Simulation summary

Q: What does PBE give for Pb₂LaNbO₆ in #25 (uniaxial [001] strain of -2%)?
A: The m_e* is 0.41 m₀.

Q: What does PET-OMat-S (machine-learned potential) give for FeNiP₂Br₂ in #6 (under biaxial strain of -2.4% in the (001) plane) (remark: doubtful: it relaxed to a cell whose proportions differ from the given one's by over 8%)?
A: The strain energy E_s is 5.879 meV per atom and the direction-averaged in-plane stress σ_ip (positive for tension) is -2.252 GPa.

Q: What does PET-MAD-S 1.6 (machine-learned potential) give for In₂GaAlN₄ in #8?
A: The minimum optical phonon frequency ω_min at the Γ point (imaginary modes negative) is 108.7 cm⁻¹.

Task: estimate the RPBE+SOC result for germanium antimonide in #225 (under biaxial strain of +3% in the (001) plane) (remark: doubtful: it includes the strain energy of another functional's geometry).
Answer: strain energy E_s 7.299 meV per atom

Q: What does HSE06@PBE give for PbAl₂ZrO₆ in #155?
A: The theoretical smallest valence-to-conduction band gap at the same k-point is 4.468 eV.

Task: estimate the PBEsol result for Fe3Co2Mn in P-3m1 (+1.5% biaxial strain in the (0001) plane).
Answer: DOS near E_F (about ±0.2 eV) 0.966 states/eV per atom, degree of spin polarisation around E_F 31.26 %, max. atomic spin moment m_s 2.557 μB, strain energy E_s 6.131 meV per atom and direction-averaged in-plane stress σ_ip (positive for tension) 6.026 GPa

Task: estimate the PBEsol result for KBiHf₂O₆ in #25.
Answer: theoretical E_g 3.15 eV

Q: What does r2SCAN give for WTiGe₂ in #25?
A: The formation energy is -0.10 eV/atom.